First-principles data

formula, space group, case, functional, remark, result
rutile germanium oxide, "P4_2/mnm, No. 136", Cu_i, r2SCAN with HSE06 band edges, a lower state may be missing, zero-phonon line for hole capture in charge state +1 2.45 eV; relaxation energy for hole capture in charge state +1 1.57 eV; classical NMP hole-capture barrier (initial charge state +1) 0.12 eV
silicon (100) surface in the 2×1 reconstruction with one hydrogen atom bonded to each dimer atom, -, "V atom (in Cl2OV; bonded to O and 2 Cl, and to Si of the surface) of the adsorbed product of the step Si-H* + VOCl3 → Si-VOCl2* + HCl, θ = 0.85 nm⁻²", PBEsol ΔSCF on r2SCAN+rVV10 geometries, "its lab check passed, but had no case like this; its calibration, in a metal, may not carry over; the product may have lower forms; less sure, as electrons probably drifted into a level that the hole pulls down; less sure for a transition metal in a compound", "V 2p3/2 core ionization energy (relative to the vacuum level of the surface with no adsorbate, calibrated using one experimental peak) 519.48 eV"
hafnium dioxide (HfO2), "Pca2_1, No. 29", "Y_Hf-La_Hf complex, charge state -1, total spin 1/2, approximate point group C1", r2SCAN on HSE06 geometries, this charge is never the stable one; the electron may be partly the host's own, summed spin population Σρ(Hf) -0.01 electrons; summed spin population Σρ(La) 0.04 electrons; summed spin population Σρ(O) 0.98 electrons; summed spin population Σρ(Y) -0.01 electrons
low-density a-InGaZnO4 (ρ = 4.75 g/cm³), -, "H atom (neighbours Zn at 1.75 Å (which has 3 O), Zn at 1.76 Å (3 O), In at 2.33 Å (6 O); nearest O at 2.69 and 2.70 Å) at an O vacancy holding one H (charge 0; as H on metal; the missing O was bonded to 1 In and 3 Zn; nearest metals Zn at 1.8 Å, Zn at 1.9 Å, In at 2.1 Å, Zn at 2.3 Å and Zn at 3.4 Å)", HSE06 on r2SCAN geometries, not checked against measurements; a learned potential made the glass; this form is never the stable one in HSE06, ¹H isotropic hyperfine coupling constant 8.6 MHz; A_min(¹H) (hyperfine principal value of smallest magnitude) 7.7 MHz; principal value of A(¹H) with the second-largest magnitude 8.0 MHz; principal value of A(¹H) with the largest magnitude 10.3 MHz
N_O with added H near the a-Al2O3/a-InGaZnO4 interface, -, "6.5 Å deep in a-InGaZnO4, measured from interface 1", DFT-HSE06, one site in one model; the glass itself may hold the carrier; the passivant doesn't stay bonded at the defect; includes a wider rearrangement of the stack; this method missed its lab check, Fermi level above the amorphous InGaZnO4 VBM at which charge states +3 and 0 have equal formation energy 2.13 eV
amorphous In-Zn-O with In:Zn = 1:5, -, "Zn atom (bonded to 4 O; 3.15 Å from the defect) at interstitial H (charge -1; as a hydroxyl; nearest metals Zn at 2.5 Å, Zn at 2.5 Å, Zn at 2.5 Å, Zn at 2.6 Å and Zn at 3.1 Å)", HSE06 on r2SCAN geometries, "such values missed their lab check; a learned potential made the glass; it may ionize in a larger cell; metals trap two of the electrons, and in HSE06 such forms are almost never as stable as charge +1", ⁶⁷Zn NQCC (C_Q) 16.2 MHz
"2-atom Ta cluster on the β-Si3N4(10-10) surface with NH2 and NH groups at 4.5 and 4.5 per nm², respectively", -, prior to any reaction with the substrate, HSE06+D3(BJ)//r2SCAN+rVV10, the same calculation in r2SCAN+rVV10 missed its lab check; may include a change of the surface itself; rests on an intact structure that is metastable against reacting with the surface; the flat form isn't level, energy change on going from the flat-lying to the heaped or upright form -0.36 eV
a-InGaZnO (In:Ga:Zn = 1:2:1), -, "O atom (bonded to 1 In, 1 Ga and 2 Zn at 1.88 to 2.37 Å), quenched sample no. 5, free of defects", r2SCAN with semicore states, such values missed their lab check; a learned potential made the glass, ¹⁷O C_Q -2.55 MHz
α-aluminium oxide, -, "Ru_i, charge +3, spin 1/2, about C1 symmetry, nucleus: Al with 6 O at 1.85 to 1.99 Å, 3.37 Å from the atom with the most spin, the lower in isotropic coupling's size of 2 such", DFT-HSE06, -, ²⁷Al quadrupolar coupling constant 1.49 MHz; η_EFG 0.64; net unpaired spin inside the atomic Voronoi polyhedron 0.003 electrons; N_s↑ − N_s↓ in the atom's PAW sphere 0.001 electrons; p-projected spin magnetization within the atom's PAW sphere 0.002 electrons; d contribution to the site's PAW-sphere spin magnetisation 0.001 electrons
Al(CH3)3* → Al(CH3)2* + CH3* on Ru(0001) precovered with 9.8 O atoms/nm², -, 1.02 nm² of surface per periodic cell, harmonic transition-state theory on rev-vdW-DF2, "this method missed its lab check on clean surfaces' barriers; any barrier to entering the layer is left out; no saddle, as the path falls straight to the products; may be too fast, as any rise to the separated fragments isn't counted", "log10(s_r) at 300 °C, with s_r the reactive sticking coefficient without blocking by the layer 0.0"
amorphous In-Zn-O with In:Zn = 1:1, -, "Zn atom (bonded to 3 O; to 4 O without the defect; 1.70 Å from the defect) at an O vacancy holding one H (charge -1; as H on metal; the missing O was bonded to 1 In and 2 Zn; nearest metals Zn at 1.7 Å, In at 1.9 Å, Zn at 2.0 Å, Zn at 3.1 Å and Zn at 3.4 Å)", LAK on r2SCAN geometries, "such values missed their lab check; a learned potential made the glass; it may ionize in a larger cell; metals trap two of the electrons, and in HSE06 such forms are almost never as stable as charge +1", ⁶⁷Zn NQCC (C_Q) 20.5 MHz
amorphous In-Ga-Zn oxide (In:Ga:Zn = 10:1:1), -, "In atom (with a share of the trapped electrons; neighbours O at 2.17, 2.21, 2.34, 2.51 and 2.58 Å; nearest metal In at 3.06 Å; 2.91 Å from the defect) at interstitial H (charge -1; as a hydroxyl; nearest metals In at 2.3 Å, Zn at 2.4 Å, In at 2.5 Å, In at 2.7 Å and In at 2.9 Å)", HSE06 ΔSCF on r2SCAN geometries, "not checked against measurements; a learned potential made the glass; it may ionize in a larger cell; metals trap two of the electrons, and in HSE06 such forms are almost never as stable as charge +1; includes a lasting rearrangement of the glass; without the cell's charged background, about 0.2 eV higher per unit of positive charge", core-electron binding energy shift ΔCEBE of In 3d from the In mean in the defect-free film -0.75 eV
wurtzite gallium(III) nitride, -, "Au_i, charge 0, spin 1/2, about C1 symmetry, nucleus: N with 4 Ga at 1.93 to 1.98 Å, 3.08 Å from the atom with the most spin", DFT-HSE06, -, isotropic hyperfine parameter A_iso of ¹⁴N 26.3 MHz; nitrogen-14 anisotropic hyperfine parameter (A∥ − a)/2 2.45 MHz; net unpaired spin inside the atomic Voronoi polyhedron 0.056 electrons; N_s↑ − N_s↓ in the atom's PAW sphere 0.009 electrons; p-projected spin magnetization within the atom's PAW sphere 0.031 electrons
Ge dangling bond (back-bonds to two Ge and one Si) near the interface of SiO2 on strain-relaxed Si0.25Ge0.75(001), -, "0.5 Å into the Si0.25Ge0.75 from interface 2, total charge 0, reaction: Ge• + HF → Ge-F + H", HSE06 + transition-state theory with a kT/h prefactor, one path at one site in one model; a route with other bond changes is lower; not checked against measurements, log10 of the forward rate constant (s⁻¹) from the ZPE-corrected barrier at 125 °C -9.4; log10 of the forward rate constant (s⁻¹) from the ZPE-corrected barrier at 400 °C 0.0; log10(k_rev/s⁻¹) with zero-point energy correction at 125 °C 6.5; log10(k_rev/s⁻¹) with zero-point energy correction at 400 °C 9.4
C vacancy near the interface of SiO2 on the (1-100) face of 4H-SiC, -, "0.2 Å deep in the 4H-SiC at interface 1, bonded to 1 O atoms and 3 Si atoms", DFT-r2SCAN, one site in one model; shallow levels aren't counted; the defect moves or rebonds away from this site; its rebonding leaves an atom further out short of a bond, stable charge state at the VBM of 4H-SiC 1 e; stable defect charge in the n-type limit (E_F = E_CBM) of 4H-SiC 0.00 e
a-InGaZnO (In:Ga:Zn = 5:1:3), -, "O atom (bonded to 2 In and 2 Zn at 1.97 to 2.06 Å), quenched sample no. 6, free of defects", r2SCAN with semicore states, such values missed their lab check; a learned potential made the glass, ¹⁷O C_Q -1.92 MHz
"wurtzite Al0.75Sc0.25N alloyed with Zn and Si at 4.17% and 4.17% of the cation sites, respectively", -, "no applied stress, one quasirandom Al32Sc12Si2Zn2N48 supercell, lowest-energy route found for polarity inversion of 48 f.u., path unconstrained", HSE06 on r2SCAN+rVV10 geometries, not checked against measurements, "energy barrier to polarisation reversal, ΔE_b 74.0 meV per formula unit"
amorphous In-Ga-Zn oxide (In:Ga:Zn = 2:3:1), -, "In atom (bonded to 4 O; 3.57 Å from the defect) at interstitial H (charge +1; as a hydroxyl; nearest metals Ga at 2.4 Å, Ga at 2.5 Å, Ga at 3.2 Å, Ga at 3.2 Å and In at 3.5 Å)", HSE06 on r2SCAN geometries, "such values missed their lab check, which had only other elements; a learned potential made the glass; includes a lasting rearrangement of the glass; the sign means little, as η is near 1", nuclear quadrupole interaction constant C_Q(¹¹⁵In) 215 MHz
amorphous Ga-Zn-O with Ga:Zn = 5:1, -, "O atom (bonded to 3 Ga; 3.47 Å from the defect) at interstitial H (charge -1; as a hydroxyl; nearest metals Ga at 2.3 Å, Ga at 2.5 Å, Ga at 2.6 Å, Zn at 2.7 Å and Ga at 2.9 Å)", DFT-r2SCAN, "not checked against measurements; a learned potential made the glass; metals trap two of the electrons; without the cell's charged background, about 0.2 eV higher per unit of positive charge; with the core hole its sign may differ", initial-state O 1s binding energy relative to the average for oxygen in the defect-free film -0.21 eV; initial-state O 1s core-level binding energy shift relative to the same atom in the defect-free structure 0.02 eV
the reaction CoCl2* → CoCl* + Cl* on Si-terminated CoSi2(111) precovered with 16.1 Si per nm², -, 1.12 nm² cell, optB88-vdW//rev-vdW-DF2, the same calculation in rev-vdW-DF2 missed its lab check on clean surfaces' barriers, "E_a of the reverse step, with the products adsorbed apart as the reference 0.99 eV; E_TS relative to the gas-phase reactant -2.52 eV; E_TS(covered) − E_TS(clean), both relative to the gas phase 0.59 eV"
trimolybdenum silicide (Mo3Si), "Pm-3n, No. 223", "La_Si, chemical potentials bounded by the elemental phases or spontaneous vacancy formation, competing compounds not considered", DFT-r2SCAN, not checked against measurements, heat of solution of bulk lanthanum at the Mo-rich limit 5.33 eV; heat of solution of bulk lanthanum at the Si-rich limit 6.66 eV
monolayer boron phosphide on a polar monolayer of α-In2Se3-type Ga2Se3, -, "2×2 on √3×√3 cells, rotated by 30°, the polar layer strained to fit, the polar layer's dipole away from boron phosphide, which lies on its sixfold side", rev-vdW-DF2, not checked against measurements, valence band offset (boron phosphide's edge minus the polar layer's) 0.335 eV; valence band edge of boron phosphide relative to the vacuum below the polar layer -4.472 eV; conduction band offset (boron phosphide's edge minus the polar layer's) 0.795 eV; conduction band edge of boron phosphide relative to the vacuum below the polar layer -3.043 eV
O vacancy near the monoclinic-ZrO2(001)/amorphous-SiO2 interface, -, "site 1.8 Å inside monoclinic ZrO2, counted from interface 2, coordinated to 3 Zr", TASK, one site in one model; the same calculation in HSE06 missed its lab check, ε(+1/0) − E_VBM (monoclinic ZrO2) 3.84 eV; ε(0/-1) − E_VBM (monoclinic ZrO2) 4.79 eV; ε(-1/-2) − E_VBM (monoclinic ZrO2) 4.81 eV
gaseous BiPh, -, name: phenylbismuth, binary-encounter-Bethe (BEB) theory on Hartree-Fock orbitals with an ωB97M-V threshold, this method missed its lab check, peak total electron-impact ionisation cross-section 17.4 Å²
excess Ni atom in non-crystalline SnO2, -, "lowest-energy site per supercell, averaged over supercells", r2SCAN+rVV10 on r2SCAN geometries, not checked against measurements; a learned potential made the glass; charge or spin leaves the guest in some cells, (+2/+3) charge transition level above the VBM 0.60 eV
tungsten monocarbide (WC), "P-6m2, No. 187", "WC-type, uniaxial strain perpendicular to (10-10), lateral lattice parameters fixed", DFT-r2SCAN, -, true stress in tension at 18% strain 74.1 GPa; true stress in tension at 21% strain 75.8 GPa; true stress in tension at 24% strain 74.7 GPa; true stress in tension at 27% strain 70.4 GPa
"N-site-doped GaN (P63mc, [Sb]/([Sb]+[N]) = 6.25%, N_Sb = 2.7×10²¹ cm⁻³)", -, "periodic dopants in charge state q = 0, undoped lattice parameters from r2SCAN, w/o SOC", DFT-r2SCAN, not checked against measurements; the valence band edge is ill-defined, "calculated mean energy of the second-lowest impurity band in the gap relative to the VBM 0.85 eV; calculated lowest energy of the second-lowest impurity band in the forbidden gap, measured from the valence-band maximum 0.56 eV; calculated maximum energy of the second-lowest defect band in the gap above the VBM 2.13 eV; occupation of the second-lowest in-gap impurity band 100 %; second-lowest in-gap impurity-band weight on Sb 39 %; share on Sb's neighbours of the second-lowest impurity band in the gap 20 %"
sinoite (disilicon dinitride oxide), -, "O_N-N_O complex, charge -1, spin 1/2, about C1 symmetry, nucleus: Si with 1 O at 1.61 Å and 2 N at 1.75 Å, with the most spin", DD-PBE0 on HSE06 geometries, this charge is never the stable one, net unpaired spin inside the atomic Voronoi polyhedron 0.627 electrons
amorphous In-Ga oxide (In:Ga = 2:1), -, "O atom (bonded to 3 In and 1 Ga at 1.87 to 2.39 Å), defect-free, quenched sample 5", LAK on r2SCAN geometries, such values missed their lab check; a learned potential made the glass, ¹⁷O C_Q 1.95 MHz
rupture of the Si–N linkage upon HF2⁻ attack on Si(OH)3–NHSiH3 (a molecular model of silicon nitride) in aqueous media, -, "with 6 extra explicit water molecules and 1 M etchant, via an associative route", PBE0-D3(BJ)/SMD//B3LYP-D4, this method missed its lab check; ωB97M-V's Si-N barriers are far below those from measured etch rates, "ΔG‡(25 °C, largest rise from reactants or any earlier minimum) 55.0 kJ/mol; common logarithm of the transition-state theory (TST) rate per bond per second in 1 molar etchant at 25 °C 3.2"
wurtzite AlN, P63mc, "Ti on Al's site next to interstitial H, net spin 1 μB at charge +1 and 0 μB at charge 0, in a metastable form at charge +1", r2SCAN + one-dimensional multiphonon theory with HSE06 coupling, "one charge is never the lowest (negative U); such values missed their lab check badly, and real capture can be far faster", "direct nonradiative multiphonon hole capture cross section at room temperature, initial charge state 0 8e-16 cm²"
the reaction Ni(dmap)* + H* → Ni* + Hdmap* on Ni/Si-terminated NiSi(010) (axes b < a < c), -, "Hdmap: 1-dimethylamino-2-propanol, dmap: 1-dimethylamino-2-propoxide", harmonic transition-state theory on rev-vdW-DF2, "this method missed its lab check on barriers; only an estimate, as no saddle converged", "log₁₀(k_1/s⁻¹), forward step, per site with θ = 1 for each adsorbed reactant, T = 200 °C -5.8; log₁₀(k_1/s⁻¹), forward step, per site with θ = 1 for each adsorbed reactant, T = 300 °C -2.5; log₁₀(k_1/s⁻¹), forward step, per site with θ = 1 for each adsorbed reactant, T = 400 °C -0.1; log10 of the reverse rate constant in s⁻¹ at 300 °C, per site at unit coverages 11.3"